Task: estimate the DD-RSH-CAM result for Rh on C's site in 4H-SiC (P63mc) (on the 2a site with 4 Si neighbours at a mean 1.89 Å).
Answer: minimum Rh–Si interatomic distance in charge state +1 2.19 Å, Rh displacement from the ideal lattice site, charge state +1 0.37 Å, minimum Rh–Si interatomic distance in charge state 0 2.20 Å, Rh displacement from the ideal lattice site, charge state 0 0.47 Å, minimum Rh–Si interatomic distance in charge state -1 2.21 Å and Rh displacement from the ideal lattice site, charge state -1 0.56 Å